Computed values

Q: What does r²SCAN give for As on O's site in bixbyite In2O3 (space group Ia-3)?
A: The Bader charge of the As atom in charge state +7 is 2.79 e.